{"formula": "Mn10RhPd33I2", "sg": "Amm2", "case": "(001) surface, slab: large", "xc": "RPBE", "RPBE adsorption energy of H [eV]": -0.10, "CO adsorption energy (RPBE) [eV]": -0.02, "RPBE ΔΔE_ads (H − CO) [eV]": -0.09}
{"formula": "(01-18)-oriented C2Hf2N2ScZr surface", "sg": "R-3m, No. 166", "xc": "RPBE", "RPBE adsorption energy of H [eV]": -0.17}
{"formula": "V4CoNi3Cu4", "sg": "P2/m", "case": "(001) surface, slab: large", "xc": "RPBE", "RPBE adsorption energy of H [eV]": -0.13, "RPBE adsorption energy of S [eV]": -0.88}
{"formula": "(111)-oriented Br3V surface", "sg": "Fddd, No. 70", "xc": "RPBE", "remark": "relaxed again to an a axis 12% longer than its try's", "RPBE adsorption energy of H [eV]": 1.09}
{"formula": "(001)-oriented B3Nb2Sn surface", "sg": "Immm, No. 71", "xc": "RPBE", "RPBE adsorption energy of H [eV]": 0.70}
{"formula": "Pr2Co3Ge5", "sg": "Ibam", "case": "(010) surface", "xc": "RPBE", "RPBE adsorption energy of H [eV]": 0.00}
{"formula": "half-Heusler MgPdSb", "sg": "F-43m", "case": "slab: large", "xc": "RPBE", "RPBE adsorption energy of H [eV]": 0.02, "CO adsorption energy (RPBE) [eV]": -0.74, "RPBE ΔΔE_ads (H − CO) [eV]": 0.76}
{"formula": "(001)-oriented Pd5TaTe surface", "sg": "P4/mmm, No. 123", "xc": "RPBE", "remark": "relaxed again to a volume 8% larger than its try's", "RPBE adsorption energy of H [eV]": 0.04}
{"formula": "Tc3As7", "sg": "Im-3m", "case": "(211) surface", "xc": "RPBE", "RPBE adsorption energy of H [eV]": 0.07}
{"formula": "Ni2ZnGa", "sg": "Fm-3m", "case": "(110) surface", "xc": "RPBE", "RPBE adsorption energy of H [eV]": -0.36, "CH3 adsorption energy (RPBE) [eV]": 1.19, "RPBE ΔΔE_ads (H − CH3) [eV]": -1.55}
{"formula": "(001)-oriented Ag2Al5Mn9 surface", "sg": "P4/mmm, No. 123", "case": "slab: large", "xc": "RPBE", "RPBE adsorption energy of H [eV]": -0.42, "RPBE adsorption energy of N [eV]": -1.21, "RPBE adsorption energy difference E_ads(H) − E_ads(N) [eV]": 0.79}
{"formula": "NiPt6Al", "sg": "Fm-3m", "case": "(111) surface", "xc": "RPBE", "RPBE adsorption energy of H [eV]": -0.36, "OH adsorption energy (RPBE) [eV]": 0.12, "RPBE ΔΔE_ads (H − OH) [eV]": -0.48}